Simulation summary

| compound | space group | method | result |
|---|---|---|---|
| TeOF2 | Pnna | r²SCAN+rVV10 | per-atom electron population of the occupied F(2p) states 5.6; normalized first moment of the occupied F 2p projected density of states about the VBM -3.22 eV |
| C19H13ClO | Pc | r²SCAN+rVV10 | per-atom electron population of the occupied Cl(3p) states 5.1; normalized first moment of the occupied Cl 3p projected density of states about the VBM -3.54 eV |
| AgFeSe2O6 | Pna21 | r²SCAN+U | per-atom electron population of the occupied Ag(4d) states 9.9; normalized first moment of the occupied Ag 4d projected density of states about the VBM -1.52 eV; per-atom electron population of the occupied Fe(3d) states 5.6; normalized first moment of the occupied Fe 3d projected density of states about the VBM -6.27 eV; per-atom electron population of the occupied Se(4p) states 2.1; normalized first moment of the occupied Se 4p projected density of states about the VBM -5.45 eV |
| InRb6P3 | P1 | r²SCAN+rVV10 | per-atom electron population of the occupied Rb(4p) states 6.0; normalized first moment of the occupied Rb 4p projected density of states about the VBM -11.93 eV; per-atom electron population of the occupied In(5s) states 1.1; normalized first moment of the occupied In 5s projected density of states about the VBM -5.33 eV; per-atom electron population of the occupied In(5p) states 1.9; per-atom electron population of the occupied P(3p) states 4.5 |
| Pd6Ba2SiB | R-3m | DFT (r2SCAN) | per-atom electron population of the occupied Ba(5p) states 6.0; barycentre of the filled part of the Ba 5p band referenced to the Fermi energy -13.41 eV; per-atom electron population of the occupied Pd(4d) states 9.4; barycentre of the filled part of the Pd 4d band referenced to the Fermi energy -3.15 eV; per-atom electron population of the occupied Si(3p) states 3.1; barycentre of the filled part of the Si 3p band referenced to the Fermi energy -3.22 eV |
| N3H12O7P | R3c | r²SCAN+rVV10 | per-atom electron population of the occupied N(2p) states 3.6; normalized first moment of the occupied N 2p projected density of states about the VBM -7.47 eV; per-atom electron population of the occupied H(1s) states 0.4; normalized first moment of the occupied H 1s projected density of states about the VBM -7.28 eV; per-atom electron population of the occupied P(3p) states 1.1; normalized first moment of the occupied P 3p projected density of states about the VBM -4.41 eV |
| Pd2PtBi | P4/mmm | DFT (r2SCAN) | per-atom electron population of the occupied Bi(6p) states 2.9; barycentre of the filled part of the Bi 6p band referenced to the Fermi energy -5.00 eV |
| C14H14CdCl2N2O | P-1 | r²SCAN+rVV10 | per-atom electron population of the occupied N(2p) states 3.6; normalized first moment of the occupied N 2p projected density of states about the VBM -4.72 eV; per-atom electron population of the occupied H(1s) states 0.7; normalized first moment of the occupied H 1s projected density of states about the VBM -5.61 eV; per-atom electron population of the occupied Cd(4d) states 10; normalized first moment of the occupied Cd 4d projected density of states about the VBM -7.26 eV |
| In5Te | Cmmm | DFT (r2SCAN) | per-atom electron population of the occupied Te(5p) states 4.1; barycentre of the filled part of the Te 5p band referenced to the Fermi energy -3.04 eV |
| MoVHf | Imma | DFT (r2SCAN) | per-atom electron population of the occupied Hf(5d) states 3.0; barycentre of the filled part of the Hf 5d band referenced to the Fermi energy -1.36 eV; per-atom electron population of the occupied V(3d) states 3.9; barycentre of the filled part of the V 3d band referenced to the Fermi energy -1.20 eV; per-atom electron population of the occupied Mo(4d) states 5.4; barycentre of the filled part of the Mo 4d band referenced to the Fermi energy -1.95 eV |
| ReBaF8 | P4/nmm | DFT (r2SCAN) | per-atom electron population of the occupied Ba(5p) states 6.0; normalized first moment of the occupied Ba 5p projected density of states about the VBM -10.87 eV; per-atom electron population of the occupied Re(5d) states 3.6; normalized first moment of the occupied Re 5d projected density of states about the VBM -6.17 eV; per-atom electron population of the occupied F(2p) states 5.5; normalized first moment of the occupied F 2p projected density of states about the VBM -4.11 eV |
| C14H14Cl2N2O4Pt | C2/c | r²SCAN+rVV10 | per-atom electron population of the occupied N(2p) states 3.5; normalized first moment of the occupied N 2p projected density of states about the VBM -6.00 eV; per-atom electron population of the occupied H(1s) states 0.7; normalized first moment of the occupied H 1s projected density of states about the VBM -6.00 eV; per-atom electron population of the occupied Pt(5d) states 8.5; normalized first moment of the occupied Pt 5d projected density of states about the VBM -1.35 eV |
| HfZrCO | R3m | DFT (r2SCAN) | per-atom electron population of the occupied O(2p) states 4.9; barycentre of the filled part of the O 2p band referenced to the Fermi energy -6.91 eV |
| C19H20Ru | P-1 | r²SCAN+rVV10 | per-atom electron population of the occupied Ru(4d) states 6.9; normalized first moment of the occupied Ru 4d projected density of states about the VBM -1.04 eV; per-atom electron population of the occupied C(2p) states 3.1; normalized first moment of the occupied C 2p projected density of states about the VBM -5.82 eV; per-atom electron population of the occupied H(1s) states 0.7; normalized first moment of the occupied H 1s projected density of states about the VBM -6.17 eV |
| Tl3AsSe4 | Pnma | r²SCAN+rVV10 | per-atom electron population of the occupied Se(4p) states 4.4; normalized first moment of the occupied Se 4p projected density of states about the VBM -2.24 eV |
| barium hafnium sulfide | R-3c | DFT (r2SCAN) | per-atom electron population of the occupied Ba(5p) states 6.0; normalized first moment of the occupied Ba 5p projected density of states about the VBM -12.18 eV; per-atom electron population of the occupied Hf(5d) states 2.7; per-atom electron population of the occupied S(3p) states 4.9; normalized first moment of the occupied S 3p projected density of states about the VBM -2.05 eV |
| V4O7F5 | P1 | r²SCAN+U | per-atom electron population of the occupied V(3d) states 2.8; normalized first moment of the occupied V 3d projected density of states about the VBM -4.25 eV; per-atom electron population of the occupied O(2p) states 4.6; normalized first moment of the occupied O 2p projected density of states about the VBM -3.27 eV; per-atom electron population of the occupied F(2p) states 5.6; normalized first moment of the occupied F 2p projected density of states about the VBM -4.96 eV |
| Ba2Ru2As2N | C2/m | DFT (r2SCAN) | per-atom electron population of the occupied Ba(5p) states 6.0; barycentre of the filled part of the Ba 5p band referenced to the Fermi energy -13.77 eV; per-atom electron population of the occupied Ru(4d) states 7.2; barycentre of the filled part of the Ru 4d band referenced to the Fermi energy -2.95 eV; per-atom electron population of the occupied As(4s) states 1.7; barycentre of the filled part of the As 4s band referenced to the Fermi energy -11.44 eV |
| Rb2PdI3F | Amm2 | r²SCAN+rVV10 | per-atom electron population of the occupied F(2p) states 5.7; normalized first moment of the occupied F 2p projected density of states about the VBM -3.95 eV |
| C13H10ClN3O3 | P-1 | r²SCAN+rVV10 | per-atom electron population of the occupied C(2p) states 2.6; normalized first moment of the occupied C 2p projected density of states about the VBM -5.02 eV; per-atom electron population of the occupied H(1s) states 0.7; normalized first moment of the occupied H 1s projected density of states about the VBM -5.56 eV; per-atom electron population of the occupied O(2p) states 4.5; normalized first moment of the occupied O 2p projected density of states about the VBM -3.39 eV |
| PtS2Cl8 | P21/c | r²SCAN+rVV10 | per-atom electron population of the occupied Pt(5d) states 8.1; normalized first moment of the occupied Pt 5d projected density of states about the VBM -3.56 eV; per-atom electron population of the occupied S(3p) states 3.5; per-atom electron population of the occupied Cl(3p) states 5.2; normalized first moment of the occupied Cl 3p projected density of states about the VBM -2.27 eV |
| CrCuBaS3 | Cmcm | DFT (r2SCAN) | per-atom electron population of the occupied Ba(5p) states 6.0; normalized first moment of the occupied Ba 5p projected density of states about the VBM -13.16 eV; per-atom electron population of the occupied Cu(3d) states 9.7; normalized first moment of the occupied Cu 3d projected density of states about the VBM -2.29 eV; per-atom electron population of the occupied Cr(3d) states 4.7; normalized first moment of the occupied Cr 3d projected density of states about the VBM -2.68 eV |
| tricalcium magnesium disilicate | C2/c | DFT (r2SCAN) | per-atom electron population of the occupied Si(3p) states 0.9; normalized first moment of the occupied Si 3p projected density of states about the VBM -3.57 eV; per-atom electron population of the occupied O(2p) states 5.3; normalized first moment of the occupied O 2p projected density of states about the VBM -2.02 eV |
| Li10PbSi2O10 | C2/m | DFT (r2SCAN) | per-atom electron population of the occupied O(2p) states 5.3; normalized first moment of the occupied O 2p projected density of states about the VBM -2.35 eV |